* amorphous InGaZnO4 of low density (5.53 g/cm³), O atom (bonded to 1 In, 1 Ga and 1 Zn; 3.48 Å from the defect) at interstitial H (charge -1; as a hydroxyl; nearest metals Ga at 2.4 Å, Zn at 2.5 Å, Zn at 2.5 Å, Zn at 2.9 Å and Ga at 3.1 Å): r2SCAN (remark: such values missed their lab check; a learned potential made the glass; it may ionize in a larger cell; metals trap two of the electrons, and in HSE06 such forms are almost never as stable as charge +1; includes a lasting rearrangement of the glass) quadrupole coupling C_Q of ¹⁷O 5.08 MHz, field-gradient asymmetry η 0.59
* amorphous mixed oxide of indium, gallium and zinc in the atomic proportions 10:1:1, O atom (bonded to 3 In and 1 Zn; 3.01 Å from the defect) at an O vacancy (charge 0; the missing O was bonded to 3 In; nearest metals In at 1.5 Å, In at 1.9 Å, In at 2.6 Å, In at 3.0 Å and In at 3.5 Å): HSE06 on r2SCAN geometries (remark: such values missed their lab check; a learned potential made the glass) quadrupole coupling C_Q of ¹⁷O -1.84 MHz
* [1-10] symmetric tilt Σ33(118) GB in body-centred cubic Ta: RPBE (remark: the same calculation in r2SCAN missed its lab check) grain boundary energy 1.168 J/m²
* decomposition of chemisorbed or physisorbed SiHCH3 to surface-bound SiCH3 and H on Co/Si-terminated CoSi2(110): rev-vdW-DF2 (remark: not checked against measurements) reaction energy (each species adsorbed separately) -0.33 eV
* clean Ru(0001), Ga atom (in CH3Ga; bonded to C, and to 3 Ru of the surface) of reacted GaMe3 (split into CH3Ga (on Ru) and 2 × CH3 (on Ru)), surface coverage 0.99 nm⁻²: r2SCAN+rVV10 (remark: other products may be lower) bond length Ga-C 1.95 Å, shortest bond length Ga-Ru (to the surface) 2.52 Å, longest bond length Ga-Ru (to the surface) 2.57 Å, height above the adsorbate-free surface's top heavy atom 2.0 Å
* dissociation of Mo(NH3)(CO)3* into Mo(NH3)(CO)2* and CO* on Mo/N-terminated β-Mo2N(001): harmonic transition-state theory on r2SCAN+rVV10//rev-vdW-DF2 (remark: the same calculation in rev-vdW-DF2 missed its lab check on barriers; only an estimate, as no saddle converged) log10 of the forward rate constant in s⁻¹ (200 °C) 10.5, log10 of the forward rate constant in s⁻¹ (300 °C) 11.0, log10 of the forward rate constant in s⁻¹ (400 °C) 11.3
* clean Au(111), reaction SiMe3(NMe2) → SiMe3* + NMe2* (dissociative adsorption), 1.16 nm² supercell: rev-vdW-DF2//r2SCAN+rVV10 (remark: not checked against measurements) adsorption energy before reaction (negative if bound) -0.76 eV, reaction energy (from the separated reactants to the product, at the best site found) 0.38 eV
* gas-phase dissociative ionization e⁻ + SiH3Et → SiH2Et⁺ + H + 2 e⁻: PBE0-D3(BJ)//ωB97X-D3(BJ) (remark: not checked against measurements) thermochemical threshold energy at 0 K 10.83 eV
* 2×1-reconstructed Si(001), otherwise H-terminated, reaction PH2* + H* → PH* + H2(g) (elimination from an adsorbed fragment; the group's H leaves with the other site's H) at the two atoms of one dimer (Ge-PH2 and Ge-H), 2.36 nm² supercell: RPBE//r2SCAN+rVV10 (remark: not checked against measurements; a spin crossing wasn't calculated; the path's product lies well above the lowest) reverse barrier (from the adsorbed products) 0.05 eV
* Li/Hf co-substituted wurtzite GaN with cation-site fractions of 12.5% Li and 25% Hf, stress-free, Ga30Hf12Li6N48 SQS supercell, one configuration: LDA (remark: not checked against measurements) lattice constant a 3.290 Å, lattice constant c 5.056 Å
* non-crystalline Al2SiO5, one He atom, one amorphous cell, at its Al4Si2O6 ring bottleneck, nearest atom 1.73 Å from the center in the gas-free matrix, minimum penetrant–matrix distance He–O 2.11 Å: r2SCAN on r2SCAN+rVV10 geometries (remark: not checked against measurements; a learned potential made the glass) barrier to permeation (highest point of the easiest path through the glass, relative to the free gas) 0.99 eV, barrier to diffusion (highest point of the easiest path through the glass, relative to the lowest site) 0.95 eV
* Rh self-diffusion along the coincidence interface of Rh(111) with O-terminated α-quartz SiO2(0001), 13:4 lattice match, 13.9° rotation, strains of -1.5% and -1.5% in SiO2: RPBE (remark: the same calculation in r2SCAN missed its lab check; an idealized interface) migration barrier of the Rh vacancy (along [-101]) 1.60 eV, migration barrier of the Rh vacancy (along [1-21]) 1.60 eV
* adsorbed Al(CH2CHCH2)I2 on Al/Rh-terminated RhAl(110): optB88-vdW//rev-vdW-DF2 (remark: the same calculation in rev-vdW-DF2 missed its lab check on binding energies; some starts fell apart, so it may be short-lived) harmonic free energy of adsorption at 10 Pa (200 °C) -1.91 eV, harmonic free energy of adsorption at 10 Pa (300 °C) -1.61 eV, harmonic free energy of adsorption at 10 Pa (400 °C) -1.31 eV
* SiClF adsorbed on Si-terminated NiSi2(111): r2SCAN+rVV10//rev-vdW-DF2 (remark: the same calculation in rev-vdW-DF2 missed its lab check) formation energy (against HF(g), SiH4(g), HCl(g) and H2(g)) -2.27 eV
* C (Fd-3m), substitutional Hf impurity (Hf(C)), uncharged: HSE06 (remark: from a small supercell, whose images affect the defect strongly) on-site force constant of Hf (softest direction) 24.8 eV/Å², on-site force constant of Hf (intermediate direction) 72.1 eV/Å², on-site force constant of Hf (stiffest direction) 72.1 eV/Å²
* quartz (SiO2) (P3221), Al atom occupying a Si lattice site neighboring a F atom occupying an O lattice site (Al(Si)–F(O)), charge +1, spin 1/2, about C1 symmetry, nucleus: Si with 4 O at 1.60 to 1.63 Å, 3.65 Å from the atom with the most spin: PBEsol on HSE06 geometries (remark: HSE06, which gave the structure, may spread the hole too far) net spin on the atom (in its Voronoi cell) -0.003 electrons
* a-HfO2 (6.7 OH/nm²), reaction Hf(NMe2)4 → HfC8H24N4(H)* (in which the surface's O-H bond parts, with what it took from the surface in brackets; Hf(NMe2)4 = tetrakis(dimethylamido)hafnium) at a full inhibitor layer of butanethiol (bound by BuSH + OH* → C4H9S* + H2O; 3.3 per nm²), 1.19 nm² supercell, gas pressure 10 Pa: transition-state theory on HSE06-D3(BJ)//r2SCAN+rVV10 (remark: not checked against measurements; one patch of a glass that a learned potential made; the product can fall back, so it assumes a further step that takes 1 s; with estimated vibrations) log10 of the net rate per site in s⁻¹, ignoring competing reactions (150 °C) -2.9, log10 of the net rate per site in s⁻¹, ignoring competing reactions (250 °C) -6.4, log10 of the net rate per site in s⁻¹, ignoring competing reactions (350 °C) -8.7
* reaction Ru(acac)2(CO)2* → Ru(acac)2(CO)* + CO* on Ru/Si-terminated CsCl-type RuSi(110), acac: acetylacetonate: optB88-vdW//rev-vdW-DF2 (remark: the same calculation in rev-vdW-DF2 missed its lab check) activation barrier from the adsorbed reactant 0.30 eV, energy of the transition state relative to the gas-phase reactant -0.77 eV
* Co (P63/mmc), diffusion of interstitial B, ferromagnetic, at the highest saddle for diffusion within the (001) plane, B next to 6 Co: RPBE Bader charge of B -0.14 e, Bader volume of B 7.0 Å³, magnetic moment of B 0.12 μB, change in total magnetic moment from the perfect crystal -1.9 μB
* Al2O3 (R-3c), corundum-type structure, in tension along [2-1-13], other stresses relaxed: RPBE (remark: not checked against measurements) engineering tensile strain at the peak stress 8.6 %
* TiCl4 adsorbed at the bare WC(0001) surface terminated by W atoms, not dissociated, surface concentration 1.14E14 cm-2: r2SCAN+rVV10 (remark: this method missed its lab check; at best metastable, as a reacted form is lower in r2SCAN+rVV10) adsorption energy (negative if bound) -2.54 eV
* cyclo[CH(SiH3)CHCHCHCH]* -> (Cp)* + SiH3* on Ni/Si-terminated NiSi(111): RPBE//rev-vdW-DF2 (remark: not checked against measurements) reaction energy (each species adsorbed separately) -0.74 eV
* gaseous Co(SiCl3)(CO)4, name: tetracarbonyl(trichlorosilyl)cobalt: ωB97M-V//ωB97X-D3(BJ) change in the cation's energy on relaxing from the neutral's geometry -0.88 eV, change in the anion's energy on relaxing from the neutral's geometry -0.78 eV
* adsorbed Al(CH3)Cl2 on Al/Co-terminated CoAl(110): optB88-vdW//rev-vdW-DF2 (remark: the same calculation in rev-vdW-DF2 missed its lab check on binding energies; some starts fell apart, so it may be short-lived) harmonic free energy of adsorption at 10 Pa (200 °C) -0.47 eV, harmonic free energy of adsorption at 10 Pa (300 °C) -0.22 eV, harmonic free energy of adsorption at 10 Pa (400 °C) 0.04 eV